First-principles data

NaB3H8 (100) surface (Pmn21) | r²SCAN+rVV10 | surface energy: 0.1 J/m2
Mg6Se5S (P31m), (10-10) surface | r2SCAN meta-GGA | surface energy: 0.5 J/m2
Sc4GaS3 (100) surface (I4/mmm) | r2SCAN meta-GGA | surface energy: 0.7 J/m2
LaAsTe (102) surface (Pnma) | r²SCAN+rVV10 | surface energy: 0.9 J/m2